Computed values

GGA-PBEsol gives titanium monoxide (TiO) (P-62m, no. 189) a phonon contribution to the resistivity at T = 300 K along the best-conducting axis of 23.66 μΩ·cm, an electrical resistivity anisotropy ratio (max/min) of 1.00, a phonon-limited electrical resistivity at 77 K from the Ziman formula of 1.47 μΩ·cm, a temperature coefficient of resistivity (TCR) due to electron-phonon scattering at 300 K of 0.459 % per K, a Drude transport lifetime τ_tr at T = 300 K of 48.8 fs and a ħω_p (PBEsol) of 2.06 eV.
r²SCAN predicts that Ti8BiO7 (Cmmm, no. 65) (remark: the magnetic order is undecided) has a maximum magnetic moment on an individual atom of 0.29 μB, a saturation magnetisation μ_0M_s of 0.05 T, a magnitude of the spin polarization at the Fermi level of 26 % and an energy by which FM order is favored over the best competing order of 1 meV per magnetic atom.
r²SCAN gives MnCd3Te4 (Pmm2, no. 25) a modulus of elasticity in shear of 14 GPa and a Young's modulus of 37 GPa.
phonons at Γ and the response to a field (r²SCAN) predicts that Nb8BaO14 (Pbam, no. 55) has an ε_s (AMSET input) of 35.4 and an effective polar optical phonon energy of 55 meV.
optB86b-vdW predicts that Sr4Te3 (R-3m, no. 166) has a theoretical density of 4.33 g/cm^3, a decomposition energy ΔE_d (compound minus competing phases) of 60 meV atom⁻¹ and a total density of states (TDOS) at E_F of 0.22 per eV per atom.
AMSET without the carriers' screening of phonons (r²SCAN's bands fitted to HSE06's, with spin-orbit coupling) predicts that GaMg2PN4 (Pc, no. 7) (temperature: 600, bands: hse06, carriers: electrons, doping: 19) has an electron mobility at 600 K (AMSET) of 54 cm² V⁻¹ s⁻¹, an electron mobility μ_e at 600 K along the second-highest-mobility axis (AMSET) of 55 cm² V⁻¹ s⁻¹, a fraction of electron scattering due to polar phonons in the pure crystal at 600 K of 88 %, a polar optical phonon scattering rate of electrons in the pure crystal at 600 K of 78.8 per ps, an electron drift mobility μ computed using AMSET at a carrier density of 10¹⁹ cm⁻³ and 600 K of 34 cm² V⁻¹ s⁻¹ and an n-type electrical conductivity from AMSET at a carrier density of 10¹⁹ cm⁻³ and T = 600 K of 55 S/cm.
Meep, on r²SCAN+rVV10 predicts that NiAs-type titanium monoantimonide has a wire-grid polarisation extinction ratio for 193 nm light of 16.2 dB and an optical transmission through the wire-grid polarizer (WGP) at 193 nm of 30 %.
GGA-PBEsol gives Pd4Co3 (R-3m, no. 166) a modulus of elasticity in shear of 79 GPa and a Young's modulus of 212 GPa.